{"compound": "ordered Hg₀.₂₅Cd₀.₇₅Te", "space_group": "P4̄m2", "method": "r2SCAN", "electron-phonon contribution to the band gap temperature coefficient at 300 K (fixed lattice) [meV/K]": -0.08, "fixed-lattice el-ph contribution to ΔE_g(ZPR) [meV]": -26, "phonon-induced band gap shift at 300 K (fixed lattice, including zero-point motion) [meV]": -41}